Simulation summary

## sinoite (Si2N2O), complex of a B-for-Si substitution and a H interstitial, charge +1, spin 1/2, about C1 symmetry, nucleus: H with 1 N at 1.03 Å, part of the defect, 3.07 Å from the atom with the most spin
DD-PBE0 on HSE06 geometries results
A_iso(¹H): 0.23 MHz
¹H anisotropic hyperfine constant b (A∥ = a + 2b): 1.99 MHz
spin density integrated over the atom's Voronoi cell: 0.000 electrons

## α-Al2O3 (R-3c), C on Al's site next to interstitial H, charge -1, spin 1/2, about C1 symmetry, nucleus: H with 1 C at 1.05 Å, part of the defect, 1.05 Å from the atom with the most spin
DFT-HSE06 results
remark: this charge is never the stable one
A_iso(¹H): -21.6 MHz
¹H anisotropic hyperfine constant b (A∥ = a + 2b): 20.6 MHz
spin density integrated over the atom's Voronoi cell: 0.027 electrons
atomic s spin population ρs (PAW sphere): -0.005 electrons
l = 1 component of the spin population in the atom's PAW sphere: 0.004 electrons

## 4H-SiC (#186), complex of a B-for-C substitution and a H interstitial, 4H polytype, charge -1, spin 1/2, on the quasi-cubic site of C, about Cs symmetry, nucleus: H with 1 B at 1.31 Å and 2 Si at 1.68 to 1.70 Å, part of the defect and with the most spin
DD-PBE0 on HSE06 geometries results
remark: this charge is never the stable one
A_iso(¹H): 152 MHz
¹H anisotropic hyperfine constant b (A∥ = a + 2b): 6.59 MHz
spin density integrated over the atom's Voronoi cell: 0.150 electrons